Simulation summary

DFT (r2SCAN) gives La2Mg4IrCu (space group Amm2) a La 5d orbital occupancy per atom of 2.8, a La 5d-band center vs. E$_F$ (occupied states) of -1.88 eV, a La 4f orbital occupancy per atom of 0.2, a La 4f-band center vs. E$_F$ (occupied states) of -1.40 eV, an Ir 5d orbital occupancy per atom of 8.5 and an Ir 5d-band center vs. E$_F$ (occupied states) of -2.34 eV.